Computed values

LAK gives rhombohedral Co₃PdPt₃ (R3) an average DOS within approximately ±0.2 eV of the Fermi level of 0.563 states/eV per atom, a spin polarization near EF of -55.85 % and a maximum local spin moment of 2.197 Bohr magnetons.

GGA-PBE predicts that tetragonal Pb₂HfZrO₆ (P4/mmm) (remark: doubtful) has a directionally averaged hole effective mass (harmonic mean) of 1.728 m_e.

HSE06@PBE gives monoclinic MgPb₃ZnTe₅ (Cm) a calculated E_gap of 0.8 eV.

MACE-MPA-0 (machine-learned potential) predicts that rhombohedral Al₅NP₂As₂ (R3m) has a Hill shear modulus of 21.95 GPa, an isotropic Young's modulus in the Voigt–Reuss–Hill (VRH) scheme of 60.93 GPa, a C11 of 105.3 GPa, a C12 of 84.26 GPa, a C13 of 65.36 GPa and a C33 of 190.7 GPa.

r2SCAN meta-GGA predicts that MoSiC2 (P3m1) (+0.75% biaxial strain in the (0001) plane) has an a-axis length of 3.140 Å, a lattice parameter c of 10.94 Å, a theoretical density of 5.264 g/cm^3, a ⟨dNN⟩ of 1.938 Å, a shortest bond length from Mo to its first coordination sphere of 1.982 Å and a longest Mo bond length in the first coordination shell of 2.128 Å.

GGA-PBEsol gives orthorhombic NbRu₃O₈ (Cmmm) (at 4 GPa) a calculated E_gap of 0.0 eV.

DFT-LDA predicts that Ga3AlAs4 (P3m1) (at 3 GPa) has a directionally averaged hole effective mass (harmonic mean) of 0.157 m_e.

PET-MAD-S 1.6 (machine-learned potential) predicts that Ag7In3 (P3m1) has a mean atomic volume of 20 Å³ per atom.

Experimentally, NiH (Fm-3m) has a Debye temperature of 366 K. AM05 predicts that cubic NiH (Fm3̄m) has a Voigt-Reuss-Hill Poisson ratio ν_VRH of 0.336, a longitudinal acoustic velocity (polycrystalline average) of 6.439 km/s, a transverse sound velocity vt of the polycrystalline aggregate of 3.199 km/s and a θD^el of 583.4 K.

PET-MAD-S 1.6 (machine-learned potential) predicts that rhombohedral Sc₂CS (R3m) (on the lattice of Ga2CS) (remark: without LO-TO splitting) has an ω_max(Γ) of 744 cm^-1.

rev-vdW-DF2 gives rhombohedral Ge₂Sb₄Se₃Te₅ (R3m) (+1.5% biaxial strain in the (0001) plane) an E_strain of 2.938 meV atom⁻¹ and an average in-plane normal stress (+ tensile, − compressive) of 1.079 GPa.

rigid-ion Morse (force field) gives tetragonal Ba₂SnTiO₆ (P4/mmm) (+1.5% shear strain between [100] and [001]) an E_strain of 1.052 meV atom⁻¹ and a shear stress of 1.675 GPa.

In experiments on ZrSiO4 (zircon, I41/amd), the formation enthalpy is -2034.2 kJ/mol (298 K). MACE-MPA-0 (machine-learned potential) predicts that orthorhombic ZrSiO₄ (Pmc2₁) has a formation energy of -3.1 eV atom⁻¹.

r2SCAN+D3(BJ) gives HgZnSe2 (C2/m) an average DOS within approximately ±0.2 eV of the Fermi level of 0.345 states/eV per atom and an energy difference ΔE with respect to the P3̄m1 phase of 58.24 meV atom⁻¹.

SevenNet-0+D3(BJ) (machine-learned potential) predicts that tetragonal HfZrGeSnO₈ (I4̄) has a formation energy of -2.6 eV atom⁻¹.

GGA-PBEsol gives SnWO5 (Pm) (-1.5% biaxial strain in the (001) plane) (remark: doubtful) a directionally averaged hole effective mass (harmonic mean) of 2.056 m_e and an E_strain of 6.258 meV atom⁻¹.